DFT results

| Crystal | Symmetry | Case | Functional | Remark | Result |
|---|---|---|---|---|---|
| adsorbate-free β-Mo2N(001) | - | etch step HBr(g) → Br (on 2 Mo) + H (on 1 N) (HBr splitting its H-Br bond, starting over Mo and N), 1.44 nm² cell | RPBE//r2SCAN+rVV10 | not checked against measurements; its electronic state is in doubt; r2SCAN+rVV10's magnetism here may be an artefact; the surface is metastable, as it has a lower form | adsorption energy before reaction (negative if bound) 0.07 eV; reaction energy (from the separated reactants to the product) -1.19 eV |
| TiN | Fm-3m | oxygen atoms randomly occupying nitrogen lattice sites, 2.9 per 100 lattice sites, or 6% of the N sites | PBEsol | - | density 5.50 g/cm³; volume change from the perfect crystal with as many sites (uncertain by 0.5 points or more) 0.3 % |
| the gas-phase dissociative ionization e⁻ + VH → V + H⁺ + 2 e⁻ | - | - | PBE0-D3(BJ)//ωB97X-D3(BJ) | not checked against measurements; a ground state's spin is unsure | thermochemical threshold energy at 0 K 16.47 eV |
| InGaZnO4 in a low-density amorphous state at 5.53 g/cm³ | - | O atom (of a hydroxyl; neighbours Ga at 1.88 Å (which has 4 O), In at 2.18 Å (5 O); H at 0.988 Å; 0.99 Å from the defect) at interstitial H (charge +1; as a hydroxyl; nearest metals Ga at 2.3 Å, In at 2.8 Å, In at 2.9 Å, In at 3.2 Å and In at 3.3 Å) | HSE06 ΔSCF on r2SCAN geometries | a learned potential made the glass; without the cell's charged background, about 0.2 eV higher per unit of positive charge | core-level O 1s binding-energy shift (relative to its element's mean in the defect-free film) 1.37 eV |
| amorphous In-Ga-Zn oxide (In:Ga:Zn = 3:1:2) | - | O atom (bonded to 2 In and 1 Zn; to 3 In without the defect; 3.84 Å from the defect) at interstitial H (charge +1; as a hydroxyl; nearest metals Zn at 2.3 Å, Zn at 2.4 Å, In at 2.6 Å, In at 2.6 Å and In at 2.8 Å) | HSE06 on r2SCAN geometries | such values missed their lab check; a learned potential made the glass | quadrupole coupling C_Q of ¹⁷O 4.72 MHz |
| adsorbed SiCl2F2 on the Si termination of C49-TiSi2(021) (indexed with a < c < b) | - | - | rev-vdW-DF2 | - | longest F-Si bond length within the adsorbate 1.59 Å; Si-Cl bond length within the adsorbate 2.02 Å |
| amorphous HfO2 with 6.7 OH per nm² | - | reaction Ru(tmm)(CO)3 → Ru(tmm)(CO)2* + CO (Ru(tmm)(CO)3 = tricarbonyl(trimethylenemethane)ruthenium) at a full inhibitor layer of 3-hexyne (bound by hexyne + H* → C6H11*; 2.5 per nm²), 1.19 nm² cell | optB88-vdW//r2SCAN+rVV10 | not checked against measurements; one patch of a glass that a learned potential made; the separated products may be too high | reaction energy (from the separated reactants to the separated products) 1.93 eV |
| gas-phase dissociative electron attachment e⁻ + In(C5Me5)Me → In(C5Me5)⁻ + CH3 | - | - | ωB97M-V//ωB97X-D3(BJ) | not checked against measurements | thermochemical threshold energy at 0 K 0.61 eV |
| gas-phase reaction CuCp(N2) → CuCp + N2 | - | - | ωB97M(2)//PBE0-D3(BJ) | this method missed its lab check | bond dissociation enthalpy at 298 K 132.3 kJ/mol |
| Si-decorated Σ9 (114)[1-10] symmetric tilt grain boundary in bcc Mo | - | substituting for Mo, 1.19 solute atoms per nm² | r2SCAN + Landauer transport | this method missed its lab check on pure metals' clean boundaries | specific resistance added to the clean boundary's -0.036 fΩ m²; specific resistance 0.854 fΩ m²; mean electron reflection probability 51.2 %; Landauer conductance per area 0.5996 ×10¹⁵ S/m² |
| the gas-phase dissociative ionization e⁻ + RuO2I → RuO2⁺ + I + 2 e⁻ | - | - | r2SCAN-D4//ωB97X-D3(BJ) | not checked against measurements; includes a large, rough spin-orbit shift | thermochemical threshold energy at 0 K 12.39 eV |
| OH-terminated amorphous Al2O3 (7.2 OH nm⁻²) | - | reaction O-H* + SiMe3Cl → O-SiMe3* + HCl (SiMe3Cl = chlorotrimethylsilane), 1.11 nm² cell, gas at 10 Pa | transition-state theory on optB88-vdW//r2SCAN+rVV10 | r2SCAN+rVV10 missed its lab check on sticking probabilities; a lower path may exist; one patch of a glass that a learned potential made; other bonds change too; the slab has a lower form | log10 of the net rate per site in s⁻¹, ignoring competing reactions (150 °C) 1.5; log10 of the net rate per site in s⁻¹, ignoring competing reactions (250 °C) 0.9; log10 of the net rate per site in s⁻¹, ignoring competing reactions (350 °C) 0.6; log10 of the net rate per site in s⁻¹, ignoring competing reactions (450 °C) 0.3 |
| GaN (P63mc) with Ge on 1.39% of the Ga sites (6.1×10²⁰ cm⁻³) | - | periodic array of neutral dopants, at the undoped r2SCAN lattice | r²SCAN | not checked against measurements | mean linear lattice strain if the cell were freed 0.088 %; lattice strain along c if the cell were freed 0.145 %; lattice strain perpendicular to c if the cell were freed 0.060 %; linear lattice strain per dopant density 1.45 Å³; calculated change in the band gap from the dopants' lattice strain alone -0.021 eV |
| reaction Al(CH3CH(CH2)CH3)3(g) + Rh(CH2CHCH2)3(g) → RhAl(s) + 3 CH3C(CH2)CH3(g) + 3 CH2CCH2(g) + 3 H2(g) | - | - | rev-vdW-DF2 | this method missed its lab check, putting depositions too far uphill | electronic reaction energy 3.62 eV; reaction free energy with each gas at 1 bar (200 °C) -2.40 eV; reaction free energy with each gas at 1 bar (300 °C) -3.45 eV; reaction free energy with each gas at 1 bar (400 °C) -4.50 eV |
| MoSi2 | I4/mmm | self-supporting film (orientation (110), thickness 1.13 nm), 5 atomic layers, with 5.6 F atoms/nm² adsorbed in an ordered layer on the top face, 300 K, current along [1-1-1] | PBEsol on rescaled r2SCAN geometries | not checked against measurements | ballistic conductance per width (Fermi level shifted by -0.2 eV) 7.44 G₀/nm; ballistic conductance per width (Fermi level shifted by -0.1 eV) 5.30 G₀/nm; ballistic conductance per width (Fermi level shifted by +0.1 eV) 4.30 G₀/nm; ballistic conductance per width (Fermi level shifted by +0.2 eV) 5.20 G₀/nm |
| Ni2GeP | Pbcm | r2SCAN structure, axes c < b < a | PBEsol + Boltzmann transport with a constant mean free path | the same calculation in r2SCAN missed its lab check | apparent carrier density from the size of the mean Hall coefficient at 295 K 38.1 ×10²² cm⁻³; Hall mobility at 295 K per nm of mean free path 0.163 cm²/(V s) |
| InAs | - | hafnium substitutional on indium, charge +1, no free-carrier scattering, 1e20 defects/cm³, 300 K, relaxation-time approximation | r2SCAN + T-matrix and Boltzmann transport | this method missed its lab check on dopants that give free carriers; the defect's scattering is probably a little low; the host's gap nearly or wholly closes in this functional | phonon frequency (below which 50% of the heat is carried) 0.98 THz; phonon mean free path (below which 50% of the heat is carried) 290 nm |
| isolated ruthenium adatom at an A step on Ru(0001) | - | - | r2SCAN+rVV10 | the slab's magnetism may be an artefact | energy at the step's foot relative to the terrace -1.152 eV |
| amorphous mixed oxide of indium, gallium and zinc in the atomic proportions 4:2:3 | - | O atom (bonded to 1 Ga and 1 Zn; to 1 In, 1 Ga and 1 Zn without the defect; 2.16 Å from the defect) at an O vacancy (charge +2; the missing O was bonded to 1 In, 2 Ga and 1 Zn; nearest metals In at 2.2 Å, Ga at 2.2 Å, Ga at 2.4 Å, Zn at 3.1 Å and Ga at 3.2 Å) | r²SCAN | not checked against measurements; a learned potential made the glass; the structure isn't a minimum in HSE06; without the cell's charged background, about 0.2 eV higher per unit of positive charge; with the core hole its sign may differ | initial-state O 1s binding-energy shift (relative to its element's mean in the defect-free film) -0.09 eV; initial-state O 1s binding-energy shift (relative to the same atom without the defect) -0.13 eV |
| disordered RuO2 adlayer on Ru(0001) with surface OH coverage of 3.8 per nm² (model of native RuOx on Ru) | - | (dimethylamino)trimethylsilane adsorbed, 1.57 nm² cell | transition-state theory on r2SCAN+rVV10 | not checked against measurements; includes a change of the surface's moments; includes a rearrangement of the surface; one patch of a glass that a learned potential made | Arrhenius activation energy of molecular desorption (250 °C) 1.45 eV; log10 of the prefactor of molecular desorption in s⁻¹ (250 °C) 19.8; log10 of the rate constant of molecular desorption in s⁻¹ (150 °C) 2.5; log10 of the rate constant of molecular desorption in s⁻¹ (250 °C) 5.8; log10 of the rate constant of molecular desorption in s⁻¹ (350 °C) 8.0; log10 of the rate constant of molecular desorption in s⁻¹ (450 °C) 9.6 |
| reaction of the OH⁻ anion with SiH3–GeH3 (model compound for SiGe) that cleaves the Si–Ge linkage in water | - | 3 further explicit waters, etchant at 1 mol/L, associative path | ωB97M-V/C-PCM//B3LYP-D4 | this method missed its lab check; ωB97M-V's barriers for Ge and SiGe are far above those from measured etch rates | Gibbs energy barrier at 25 °C (largest rise from the reactants or any minimum reached first) 45.9 kJ/mol; log10 of the Eyring rate per bond in s⁻¹ (25 °C, 1 mol/L of etchant) 4.8 |
| the reaction SiClI3* → SiI3* + Cl* on Si-terminated Mo3Si(110) | - | - | RPBE//rev-vdW-DF2 | not checked against measurements | reaction energy (each species adsorbed separately) -0.33 eV |
| Ba-substituted polar orthorhombic Hf0.5Zr0.5O2 with Ba on 9.38% of cation sites and 4.69% of the O sites vacant to compensate it | - | stress-free, one quasi-random Zr15Hf14Ba3O61 cell | r2SCAN+rVV10 | a more distorted form of the stress-free polar phase is lower | mean Born effective charge of Ba 2.85 e; mean Born effective charge of Hf 5.18 e; mean Born effective charge of Zr 5.27 e; mean Born effective charge of O -2.62 e |
| IrAl | Pm-3m | disorder due to antisite defects, long-range order parameter 0.91, where 1 is ordered and 0 random | r2SCAN on PBEsol geometries | a cell changed shape, which a film might not allow | rough share of the projected density of states at the Fermi level (on Ir) 98 %; rough share of the projected density of states at the Fermi level (on Al) 2 % |
| gaseous NbCl5(CO) | - | name: carbonylpentachloroniobium | binary-encounter-Bethe (BEB) theory on Hartree-Fock orbitals with an ωB97M-V threshold | not checked against measurements; Hartree-Fock's electronic state may differ from DFT's | total electron-impact ionization cross section at 100 eV 20.0 Å²; total electron-impact ionization cross section at 200 eV 15.9 Å²; total electron-impact ionization cross section at 500 eV 9.37 Å²; total electron-impact ionization cross section at 1000 eV 5.68 Å² |
| aqueous reaction of H3PO4 with Si(NHSiH3)2F–NHSiH3 (a molecular model of silicon nitride) to cleave the Si–N linkage | - | 3 further explicit waters, etchant at 1 mol/L, associative path | ωB97M-V/SMD//B3LYP-D4 | this method missed its lab check | Gibbs energy of the third transition state relative to the separated reactants (Si-N breaks, 25 °C) 10.0 kJ/mol; Gibbs energy of the product complex relative to the separated reactants (25 °C) -29.4 kJ/mol |
| pristine Cu(111) | - | reaction RuCp2 → C10H9Ru* + H* (by C-H scission; RuCp2 = bis(cyclopentadienyl)ruthenium) at a full inhibitor layer of ethanol (bound by EtOH → C2H5O* + ½ H2; 4.7 per nm²), 1.48 nm² cell | rev-vdW-DF2//r2SCAN+rVV10 | not checked against measurements; the inhibitors move aside, over an unknown barrier | reaction energy (from the separated reactants to the adsorbed products) 0.88 eV |
| trimethylchlorosilane (TMCS) adsorbed on clean W(110) | - | coverage 0.88 per nm², intact | rev-vdW-DF2 | the same calculation in r2SCAN+rVV10 missed its lab check; at best metastable, as a reacted form is lower in r2SCAN+rVV10 | adsorption energy (negative if bound) -0.67 eV |
| oxygen-deficient antipolar Pbca HfO2 with cation fractions of 12.5% La and 6.25% Ge compensated by vacancies at 3.12% of the oxygen positions | - | stress-free, one quasi-random Hf26La4Ge2O62 cell | r2SCAN+rVV10 | not checked against measurements; the polar phase is strongly distorted | energy relative to the polar Pca21 phase -3.0 meV per formula unit |
| TS2 (aqueous Si–Ge cleavage by NH2O⁻, SiH2(GeH3)-GeH3 cluster model of SiGe) | - | 3 further explicit waters, etchant at 1 mol/L, associative path; at this point: Si-Ge breaks | B3LYP-D4/C-PCM | - | Si-Ge distance (bond to the leaving group) 2.818 Å; magnitude of the imaginary frequency 125 cm-1 |
| dehydrated amorphous SiO2 with 1.4 free OH groups per nm² and strained, exposed Si atoms | - | reaction [C4H9S]* + MoO2Cl2 → Cl* + [C4H9S]MoO2Cl at a full inhibitor layer of butanethiol (bound by BuSH → C4H9S* + H*; 0.7 per nm²), 1.45 nm² cell, gas at 10 Pa | transition-state theory on r2SCAN+rVV10 | not checked against measurements; one patch of a glass that a learned potential made; the slab has a lower form; with estimated vibrations | Arrhenius activation energy of the reaction from the adsorbed state (400 °C) 1.03 eV; log10 of the prefactor of the reaction from the adsorbed state in s⁻¹ (400 °C) 11.8; log10 of the rate constant of the reaction from the adsorbed state in s⁻¹ (400 °C) 4.1; log10 of the reverse rate constant in s⁻¹ (400 °C) 5.8; log10 of the reaction probability per collision (400 °C) -7.9 |
| Ge-doped m-HfO2 (P21/c), 25 cat% Ge | - | stress-free, one quasi-random Hf24Ge8O64 cell | HSE06 | not checked against measurements; the monoclinic phase is strongly distorted | shortest edge of the pseudocubic cell 5.000 Å; middle edge of the pseudocubic cell 5.024 Å; longest edge of the pseudocubic cell 5.368 Å |